Simulation summary

We ran PBEsol on r2SCAN geometries on Be on Ta's site in amorphous Ir45Ta55 (mean over sites) (remark: the same calculation in r2SCAN missed its lab check; a learned potential made the glass; only 2 sites gave a value; sites were chosen for an easy hop of the host's atom) and found that its activation energy of the vacancy hop relative to Ta's own (barrier difference less binding) is 0.82 eV.